Simulation summary

[TASK] O_i near the SiO2/GaN interface, both polar faces of GaN, 0.8 Å into the amorphous SiO2 from interface 1, the Ga face, (0001), of GaN against SiO2, bonded to 2 Ga + 1 Si at charge +1, bonded to 1 Ga + 1 Si at charge -2 (remark: one site in one model; shallow levels aren't counted; the defect moves or rebonds away from this site): stable charge with the Fermi level at the VBM of GaN = 0.00 e, stable charge with the Fermi level at the CBM of GaN = -2 e
[DD-RSH-CAM] orthorhombic Sb2Se3 [Pnma, orthorhombic], Ir atom occupying a Sb lattice site, at the 4c position, 6 × Se at ⟨d⟩ = 2.95 Å (remark: this charge state isn't settled): distance from the Ir atom to its nearest neighbour, Se (charge +4) = 2.43 Å, displacement of the Ir atom from the lattice site (charge +4) = 1.08 Å, distance from the Ir atom to its nearest neighbour, Se (charge +2) = 2.43 Å, displacement of the Ir atom from the lattice site (charge +2) = 1.14 Å, distance from the Ir atom to its nearest neighbour, Se (charge 0) = 2.43 Å, displacement of the Ir atom from the lattice site (charge 0) = 0.19 Å
[r²SCAN-D4//ωB97X-D3(BJ)] gas-phase dissociative electron capture by TaCl4[MeC(NMe)2] yielding TaCl4⁻ and neutral MeC(NMe)2, Me-amd: N,N'-dimethylacetamidinato (remark: not checked against measurements; a ground state's spin is unsure): thermochemical threshold energy at 0 K = 2.24 eV
[HSE] vacant As site near the interface of Al2O3 with As-terminated In0.5Ga0.5As(001), 3.8 Å deep in In0.5Ga0.5As, measured from interface 1 (upper As-terminated (001) face of In0.5Ga0.5As against Al2O3), 2 Ga + 2 In neighbours (remark: one site in one model; this method missed its lab check): isotropic Ga-69 hyperfine coupling of the atom with the most spin (charge state +2) = 2166.6 MHz
[PBE0-D3(BJ)//ωB97X-D3(BJ)] gas-phase ligand exchange NiCp(NO) + AlCl3 → NiCl(NO) + AlCpCl2 (remark: not checked against measurements; spin-contaminated; one step's saddle wasn't found in DFT): transition-state enthalpy at 298 K (relative to the separated reactants, singlet path, step 1 of 2) = -33.9 kJ/mol
[rev-vdW-DF2//r²SCAN+rVV10] β-Si3N4(0001) with NH2 and NH coverages of 6.0 and 6.0 nm⁻², etch step (*N)2(*NH)SiBr + H2O(g) → (*N)2(*NH)Si(OH) + HBr(g) (H2O replacing Br), 1.50 nm² surface cell (remark: r2SCAN+rVV10 missed its lab check on barriers; the saddle may be that of another motion): activation barrier (from the adsorbed state) = 1.38 eV, transition-state energy (relative to the separated reactants) = 0.93 eV, reverse barrier (from the adsorbed products) = 1.29 eV
[r²SCAN with semicore states] amorphous indium-gallium oxide (1:1 In:Ga), O atom (bonded to 1 In and 2 Ga at 1.84 to 2.18 Å) (the lower in coupling of 2 such), non-defective cell, melt-quench realization 7 (remark: such values missed their lab check; a learned potential made the glass): quadrupole coupling C_Q of ¹⁷O = 4.71 MHz
[HISS] beta-Ga2O3 [C2/m, monoclinic], vacancy-Be pair (V_{O}–Be_{Ga}), Ga site: 6-fold O coordination, mean distance 2.00 Å, O site: 3-fold Ga coordination, mean distance 1.87 Å, net moment 1 μB (q = 0) and 0 μB (q = -1), metastable geometry for q = 0 (remark: one charge is never the lowest (negative U); the host also self-traps holes; such values missed their lab check): vertical emission energy if radiative (hole capture at charge -1) = 1.60 eV, vertical photoionization energy (hole release from charge 0) = 4.64 eV
[ωB97X-D3(BJ)] gaseous Nb(O)H(OiPr)2, name: hydridodiisopropoxooxoniobium: largest O-Nb-O angle = 113 degrees
[harmonic transition-state theory on optB88-vdW//rev-vdW-DF2] reaction Ti(N(CH3)2)3(Cp)* → Ti(N(CH3)2)3* + (Cp)* on Si-terminated C54-TiSi2(111) precovered with 13.2 H per nm², surface cell area 1.82 nm² (remark: the same calculation in rev-vdW-DF2 missed its lab check on clean surfaces' barriers; the surface itself rearranges; the layer rearranges into a lower form than its reference; counts from the reactant's rearranged layer; the top may be too high, as its layer is in a higher form than the reactant's; the search may have missed a lower arrangement of the layer; may include a further rebuilding of the surface; may be too fast, as any rise to the separated fragments isn't counted): log10 of the forward rate constant in s⁻¹ (200 °C) = -5.4, log10 of the forward rate constant in s⁻¹ (300 °C) = -2.1, log10 of the forward rate constant in s⁻¹ (400 °C) = 0.1
[HSE06 on r²SCAN geometries] amorphous indium-zinc oxide (2:1 In:Zn), In atom (bonded to 5 O; 3.56 Å from the defect) at an O vacancy (charge 0; the missing O was bonded to 3 In; nearest metals In at 1.7 Å, In at 2.1 Å, In at 3.4 Å, In at 3.6 Å and In at 3.8 Å) (remark: such values missed their lab check, which had only other elements; a learned potential made the glass; it may ionize in a larger cell): quadrupole coupling C_Q of ¹¹⁵In = -168 MHz
[ωB97X-D3(BJ)] gaseous YCp2H⁻, doublet, anion of: bis(cyclopentadienyl)hydridoyttrium: Hirshfeld charge on the Y atom = 0.15 e, Hirshfeld charge on each cyclopentadienyl ligand = -0.43 e, Hirshfeld charge on the lone H on the central Y = -0.28 e, Hirshfeld spin population on the Y atom = 0.72, Hirshfeld spin population on each cyclopentadienyl ligand = 0.14, Hirshfeld spin population on the lone H on the central Y = 0.01
[HSE] rutile (TiO2), Pd atom occupying a Ti lattice site, N↑ − N↓ equivalent to 1 μB at q = +1 and 0 μB at q = 0 (remark: the same atoms are lower as another defect; depends on the cell's size; such barriers missed their lab check, and real ones can be far lower): classical capture barrier from the configuration-coordinate curves (electron capture at charge +1) = 1.51 eV
[r²SCAN] substitutional W on the Al sublattice at the Σ7 (321)/[-111] STGB in CsCl-type RuAl, Al-site substitution at the loosest site, GB area per solute 1.00 nm² (remark: not checked against measurements): segregation energy from a substitutional site in bulk RuAl (negative if bound) = 0.38 eV
[LAK on r²SCAN geometries] 4H-SiC (P63mc) with Pb on 6.25% of the Si sites (3.0×10²¹ cm⁻³), periodic array of neutral dopants, site beside 4 C (hexagonal), at the undoped r2SCAN lattice, site symmetry 3m, no spin-orbit coupling (remark: not checked against measurements; another form is close in energy, and other methods may prefer it; the valence band edge is ill-defined): shift on doping of the lowest level into which the valence band edge splits = -0.352 eV, spectral weight of the lowest level into which the valence band edge splits = 46 %, shift on doping of the second-lowest level into which the valence band edge splits = 0.387 eV, spectral weight of the second-lowest level into which the valence band edge splits = 46 %
[a mean-field microkinetic model on RPBE//rev-vdW-DF2 (worse than guessing on published processes)] three-step thermal ALD process for MoSi2 with a MoO2Cl2 dose, a SiHCl3 dose and a H2 dose, in that order, on Mo/Si-terminated tetragonal MoSi2(110), doses: 10 Pa for 2 s then 100 Pa for 10 s then 100 Pa for 10 s, with 5 s purges (remark: this model missed its lab check; some by-products' volatility is assumed; no growth of MoSi2, with solid SiO2 favoured; that may be false, as this functional puts deposition too far uphill): net Mo growth per cycle (100 °C) = 0.00 atoms/nm², net Si growth per cycle (100 °C) = 0.00 atoms/nm², net Mo growth per cycle (200 °C) = 0.021 atoms/nm², net Si growth per cycle (200 °C) = 0.042 atoms/nm²
[r²SCAN] amorphous 2:3:1 indium-gallium-zinc oxide, In atom (bonded to 6 O; 3.92 Å from the defect) at interstitial H (charge +1; as a hydroxyl; nearest metals Ga at 2.5 Å, In at 2.6 Å, In at 2.8 Å, In at 2.8 Å and In at 3.1 Å) (remark: not checked against measurements; a learned potential made the glass; without the cell's charged background, about 0.2 eV higher per unit of positive charge; with the core hole its sign may differ): initial-state In 1s binding-energy shift (relative to its element's mean in the defect-free film) = 0.32 eV, initial-state In 1s binding-energy shift (relative to the same atom without the defect) = 0.06 eV
[RPBE//r²SCAN+rVV10] Si(100)-(2×1), with one H on each dimer atom, reaction Si-H* + InCl3 → Si-InCl2* + HCl (ligand exchange on a hydrogen-ended surface), 1.18 nm² cell (remark: not checked against measurements; other bonds change too): reaction energy (from the separated reactants to the separated products) = 0.32 eV, reaction energy (from the separated reactants to the adsorbed products, before desorption) = 0.42 eV, desorption energy of the gaseous product = -0.10 eV
[HSE06 on r²SCAN geometries] amorphous gallium-zinc oxide (1:5 Ga:Zn), Zn atom (bonded to 4 O; 3.10 Å from the defect) at an O vacancy (charge 0; the missing O was bonded to 2 Ga and 1 Zn; nearest metals Ga at 1.3 Å, Ga at 1.5 Å, Zn at 2.6 Å, Zn at 3.1 Å and Zn at 3.1 Å) (remark: such values missed their lab check; a learned potential made the glass): quadrupole coupling C_Q of ⁶⁷Zn = 11.4 MHz
[r²SCAN] amorphous indium-zinc oxide (5:1 In:Zn), O atom (bonded to 4 In; 2.76 Å from the defect) at interstitial H (charge +1; as a hydroxyl; nearest metals Zn at 2.3 Å, Zn at 2.3 Å, In at 2.5 Å, In at 2.6 Å and In at 2.7 Å) (remark: not checked against measurements; a learned potential made the glass; without the cell's charged background, about 0.2 eV higher per unit of positive charge; with the core hole its sign may differ): initial-state O 1s binding-energy shift (relative to its element's mean in the defect-free film) = -0.12 eV, initial-state O 1s binding-energy shift (relative to the same atom without the defect) = 0.05 eV
[r²SCAN] amorphous indium-zinc oxide (1:5 In:Zn), O atom (bonded to 4 Zn; 3.08 Å from the defect) at an O vacancy (charge 0; the missing O was bonded to 1 In and 3 Zn; nearest metals Zn at 1.7 Å, In at 1.8 Å, Zn at 2.1 Å, Zn at 2.2 Å and Zn at 3.2 Å) (remark: not checked against measurements; a learned potential made the glass; includes a lasting rearrangement of the glass; with the core hole its sign may differ): initial-state O 1s binding-energy shift (relative to its element's mean in the defect-free film) = 0.81 eV, initial-state O 1s binding-energy shift (relative to the same atom without the defect) = 0.23 eV
[LDA] polar orthorhombic (Pca21) Hf0.5Zr0.5O2 with Ga on 3.12% of the cation sites and P on 3.12% of the cation sites, stress-free, one quasi-random Hf15Zr15GaPO64 cell, uniform polarization reversal through the tetragonal structure (remark: not checked against measurements; the tetragonal structure is distorted): switching barrier = 29.8 meV per formula unit, energy of the reversed state relative to the start, with the dopants left in place = -3.2 meV per formula unit, spontaneous polarization (half the charge switched along c) = 48.6 μC/cm²
[GGA-PBEsol] monolayer TaOCl2 in the NbOI2 structure, paraelectric phase, on the ferroelectric lattice (remark: not checked against measurements; it has no polar well): energy relative to the polar form = 0.0 meV per 8-atom cell
[ωB97M-V/SMD//B3LYP-D4] the aqueous cleavage of the Si-C bond of Si(OH)2F-CH3 (a cluster model of a low-k organosilicate) by two HF, 3 further explicit waters, etchant at 1 mol/L, its parts already together, associative path (remark: this method missed its lab check): electronic energy of the reactant complex relative to the separated reactants = -36.6 kJ/mol, electronic energy of the first transition state relative to the separated reactants (Si-F forms) = -14.0 kJ/mol, electronic energy of the first intermediate relative to the separated reactants (adduct) = -28.8 kJ/mol, electronic energy of the second transition state relative to the separated reactants (Si-F forms and 2 H transfers) = 27.6 kJ/mol, electronic energy of the second intermediate relative to the separated reactants (adduct) = -46.0 kJ/mol, electronic energy of the third transition state relative to the separated reactants (Si-C breaks and H transfer) = 79.8 kJ/mol